[PET-OMat-S (machine-learned potential)] NiMg5 in P4/mmm: modulus of rigidity (Hill average) = 23.39 GPa, E_Hill = 59.30 GPa, single-crystal elastic constant C11 = 76.13 GPa, single-crystal elastic constant C12 = 21.90 GPa, single-crystal elastic constant C13 = 35.15 GPa, single-crystal elastic constant C33 = 49.46 GPa
[r2SCAN] Nb2V3Ta9 in P1: avg. distance from V to its 8 NNs = 2.784 Å